With r2SCAN, we obtain for moly disilicide (MoSi<sub>2</sub>) (space group I4/mmm) (C11b structure, in shear on (001) along [110], other stresses relaxed) a volume strain ε<sub>V</sub> under 21% applied shear strain of 3.3 %, a volume strain ε<sub>V</sub> under 24.5% applied shear strain of 4.6 %, a volume strain ε<sub>V</sub> under 26.2% applied shear strain of 5.4 % and a volume strain ε<sub>V</sub> under 28% applied shear strain of 7.1 %.
With ωB97M-V//ωB97X-D3(BJ), we obtain for the reaction TaI<sub>5</sub>(g) + e⁻ → TaI<sub>4</sub>⁻(g) + I(g) (remark: not checked against measurements; unsure, as CCSD(T) disagrees) a thermochemical threshold E<sub>th</sub>(0 K) of -0.95 eV.
Calculations on the IrF<sub>6</sub>/SiH<sub>2</sub>Cl<sub>2</sub> thermal ALD process for IrSi on Si-terminated IrSi(011) (b < a < c) (doses: 10 Pa for 2 s then 100 Pa for 10 s, with 5 s purges) with a mean-field microkinetic model on optB88-vdW//rev-vdW-DF2 (worse than guessing on published processes) (remark: this model missed its lab check; some by-products' volatility is assumed; saturation is unsure, as dense layers rebuild the surface; self-limited growth, off the film's composition; the amount may depend on the film's assumed reach) yield a net Ir growth per cycle at 400 °C of 1.3 atoms/nm² and a net Si growth per cycle at 400 °C of 0.65 atoms/nm².
Calculations on one Ni atom on free-standing graphene with a divacancy whose 4 rim atoms are replaced by N (where it lands, in a periodic sheet of 70 atoms) with r2SCAN+rVV10 yield an E<sub>vac</sub> − E<sub>F</sub> on the atom's side of 4.21 eV.
With ωB97M-V//PBE0-D3(BJ), we obtain for the gas-phase reaction NbOI3 → NbOI2 + I (remark: not checked against measurements; unsure, as CCSD(T) disagrees) an enthalpy of bond dissociation at 298 K of 267.6 kJ mol⁻¹, a reaction Gibbs energy, Δ<sub>r</sub>G, at T = 298 K and p = 1 bar of 223 kJ mol⁻¹, a reaction Gibbs energy, Δ<sub>r</sub>G, at T = 500 K and p = 1 bar of 192 kJ mol⁻¹ and a reaction Gibbs energy, Δ<sub>r</sub>G, at T = 700 K and p = 1 bar of 161 kJ mol⁻¹.
Calculations on the band of the bend of NH bonded to N and two Ru (the higher in wavenumber of 2 such; one mode per cell) at the reacting site after the step N2H4 → NHNH2* + H* (N2H4 dissociates at a bond to H) on bare Ru(0001) (1.0 nm² cell) with PBEsol (remark: such values missed their lab check in r2SCAN+rVV10; the product may have lower forms) yield a harmonic vibrational wavenumber ν̃ of 1274 1/cm.
Calculations on the gas-phase reaction MnF3 → MnF2 + F with a collision-limit estimate on ωB97M(2)//PBE0-D3(BJ) (remark: not checked against measurements) yield an upper bound on log10(k∞/s⁻¹) at 200 °C of -18.9, an upper bound on log10(k∞/s⁻¹) at 300 °C of -12.8 and an upper bound on log10(k∞/s⁻¹) at 400 °C of -8.6.
Calculations on a pair made of a sulfur dopant on an oxygen site and a fluorine dopant on an oxygen site in alpha-quartz silicon(IV) oxide (space group P3<sub>2</sub>21) (charge -1) with r2SCAN yield a QTAIM charge of a single Si atom 3.2 Å away from the defect centre of 3.23 e, a QTAIM charge of a single O atom 3.2 Å away from the defect centre of -1.62 e, a QTAIM charge of a single Si atom 3.6 Å away from the defect centre of 3.09 e, a QTAIM charge of a single O atom 3.7 Å away from the defect centre of -1.61 e, a QTAIM charge of a single O atom 3.8 Å away from the defect centre of -1.61 e and a QTAIM charge of a single Si atom 4.0 Å away from the defect centre of 3.23 e.
Calculations on Co(CH2CHCH2)(CO)3 adsorbed on Al/Co-terminated CoAl(110) with r2SCAN+rVV10//rev-vdW-DF2 (remark: the same calculation in rev-vdW-DF2 missed its lab check on binding energies; the slab's lower magnetic state isn't used) yield a Gibbs free energy change on adsorption (harmonic) at 200 °C and 10 Pa of 0.50 eV, a Gibbs free energy change on adsorption (harmonic) at 300 °C and 10 Pa of 0.79 eV and a Gibbs free energy change on adsorption (harmonic) at 400 °C and 10 Pa of 1.07 eV.
With r2SCAN-D4//PBE0-D3(BJ), we obtain for the gas-phase reaction InBr2 → InBr + Br (remark: not checked against measurements) an enthalpy of bond dissociation at 298 K of 162.0 kJ mol⁻¹.
With LDA on r2SCAN geometries, we obtain for the antiphase boundary on (110) in ZnSe (space group F-43m) (after sliding sideways from the ideal structure, with 10×10²⁰ free holes per cm³) (remark: not checked against measurements) a fault energy per unit area of 1561 mJ/m².
With HSE06 (relaxed in HSE06), we obtain for an O vacancy holding two H in amorphous InGaZnO4 (mean over sites) (remark: a learned potential made the glass; not checked against measurements; a larger cell would probably lower r2SCAN's barrier at some sites) a minimum single-hop activation energy for 2 M–H → H<sub>2</sub> (q = 0) of 1.31 eV.
With PBEsol ΔSCF on r2SCAN+rVV10 geometries, we obtain for an Al atom (in C3H10AlN; bonded to H and N, and to Co and Si of the surface) of reacted AlH3(NMe3) (split into C3H11AlN (on Co and Si) and H (on Co)) on CoSi<sub>2</sub>(111) (bare, Si-Co-Si termination) (coverage 0.91 per nm²) (remark: its lab check passed, but had no case like this; its calibration, in a metal, may not carry over; other products may be lower) a BE(Al 2p3/2) relative to the Fermi edge with single-line experimental calibration of 73.26 eV.
Calculations on an interstitial H atom close to the interface of HfO<sub>2</sub>/SiO<sub>2</sub> with Si<sub>0.75</sub>Ge<sub>0.25</sub>(001) pseudomorphically strained to Si (0.4 Å into the Si0.75Ge0.25 from interface 4, the lower (001) face of Si0.75Ge0.25 against SiO2, bonded to 2 Si at charge +1, bonded to 1 Si at charge -1) with HSE06 (remark: one site in one model; this method missed its lab check; includes rebonding) yield a total mass-weighted displacement, +1/-1 of 7.2 amu^½ Å.
Calculations on wurtzite-structure AlN with 16.7% of its cation sites occupied by Y ((0001) film at +2% biaxial strain, one quasi-random Al40Y8N48 cell, uniform polarization reversal through the layered hexagonal structure) with r2SCAN+rVV10 (remark: this method missed its lab check; real films switch at far lower fields) yield an intrinsic switching field from the maximum slope of the energy path, forward of 25.6 MV/cm and an intrinsic coercive field from the maximum slope of the switching path, backward of 25.6 MV/cm.
With B3LYP-D4/C-PCM, we obtain for the first intermediate in the aqueous cleavage of the Si-N bond of Si(NHSiH3)2F-NHSiH3 (a cluster model of silicon nitride) by HF with acetic acid (3 further explicit waters, etchant at 1 mol/L, its parts already together, associative path; at this point: adduct) a silicon–nitrogen separation along the bond to the leaving group of 1.733 Å.
Calculations on atomic iodine adsorbed as a layer on Ni/Si-terminated NiSi(111) (1.16 nm² cell) with RPBE//rev-vdW-DF2 (remark: not checked against measurements) yield an average formation energy per adsorbed species at 0.9 per square nanometre, relative to I2 in the gas phase of -1.33 eV, an average formation energy per adsorbed species at 1.7 per square nanometre, relative to I2 in the gas phase of -1.33 eV, an average formation energy per adsorbed species at 2.6 per square nanometre, relative to I2 in the gas phase of -1.33 eV, an average formation energy per adsorbed species at 3.5 per square nanometre, relative to I2 in the gas phase of -1.13 eV, an average formation energy per adsorbed species at 4.3 per square nanometre, relative to I2 in the gas phase of -1.02 eV and an average formation energy per adsorbed species at 5.2 per square nanometre, relative to I2 in the gas phase of -0.93 eV.
With ωB97M-V/C-PCM//B3LYP-D4, we obtain for In-As bond oxidation by H<sub>2</sub>O<sub>2</sub> + H<sub>3</sub>O⁺ (aqueous, In(OH)<sub>2</sub>(H<sub>2</sub>O)-AsH<sub>2</sub> cluster as a model for InAs) (3 further explicit waters, etchant at 1 mol/L, its parts already together, multistep oxidation) (remark: this method missed its lab check; probably too high, as this functional overestimates saddles with a long O-O bond; includes the metal's uptake of water; the metal may hold too few waters) a Gibbs energy of the first transition state relative to the separated reactants (As-O forms, O-O breaks and 2 H transfers, 25 °C) of 65.2 kJ/mol.
Calculations on Br atom transfer from adsorbed SiBrI<sub>2</sub> to the Si-terminated Mo<sub>3</sub>Si(110) surface, leaving SiI<sub>2</sub>* with RPBE//rev-vdW-DF2 (remark: not checked against measurements) yield an energy of reaction with all species adsorbed separately of 0.23 eV.
Calculations on an O atom (neighbours Ga at 1.87 Å (which has 4 O), Zn at 1.92 Å (3 O), Ga at 2.08 Å (5 O), Zn at 2.36 Å (4 O); 3.15 Å from the defect) at an O vacancy holding one H (charge 0; as H on metal; the missing O was bonded to 2 Ga and 1 Zn; nearest metals Ga at 1.7 Å, Ga at 2.0 Å, Zn at 2.2 Å, Ga at 3.3 Å and Ga at 3.3 Å) in amorphous phase of In-Ga-Zn-O with 1:4:1 cation stoichiometry with r2SCAN (remark: a learned potential made the glass; it may ionize in a larger cell; this form is never the stable one in HSE06) yield a l = 0 component of the spin population in the atom's PAW augmentation sphere of 0.008 electrons and a p-orbital spin population in the atom's PAW sphere of 0.040 electrons.
With RPBE + Boltzmann transport, we obtain for B<sub>4</sub>Ti<sub>3</sub> (space group Immm) (remark: the same calculation in r2SCAN missed its lab check) an electron mean free path λ along a at 295 K, from the ρλ product and the phonon-limited resistivity of 9.88 nm, an electron mean free path in the b direction at 295 K, as the ρλ product over the electron-phonon resistivity of 10.9 nm, a c-axis electron mean free path at 295 K, ρλ/ρ<sub>ph</sub> of 10.7 nm, an a-axis electron mean free path at 295 K (current-weighted average) of 11.2 nm, a b-axis electron mean free path at 295 K (current-weighted average) of 11.9 nm and an electron mean free path along [001], weighted by contribution to the current, at 295 K of 11.5 nm.
Calculations on gaseous FeCpMe(CO)⁻ (doublet, anion of: carbonyl(cyclopentadienyl)(methyl)iron) with ωB97X-D3(BJ) yield a Fe Hirshfeld charge of -0.01 e, a Hirshfeld charge of the cyclopentadienyl ligand of -0.38 e, a charge on the methyl ligand from Hirshfeld population analysis of -0.32 e, a charge on the carbonyl ligand from Hirshfeld population analysis of -0.30 e, an integrated spin density on the Fe atom (Hirshfeld partitioning) of 1.14 and a Cp spin population (Hirshfeld) of 0.02.
With PBEsol on rescaled r2SCAN geometries (VASP), we obtain for substitutional Ga on the Ag site at the (111) intrinsic stacking fault in metallic silver (Ag) (space group Fm-3m) (remark: not checked against measurements) a segregation energy at the site closest to the fault plane (negative = bound) of -0.036 eV.
Calculations on the aqueous SiF<sub>3</sub>-CH(SiH<sub>3</sub>)<sub>2</sub> + H2O reaction (Si–C cleavage, cluster model of SiC or SiCO) (3 further explicit waters, in pure water, an alternative to the lowest path found, associative path) with PBE0-D3(BJ)/SMD//B3LYP-D4 (remark: this method missed its lab check) yield a Gibbs energy of activation at 25 °C taken as the largest increase from the reactants or any preceding minimum of 149.0 kJ mol⁻¹.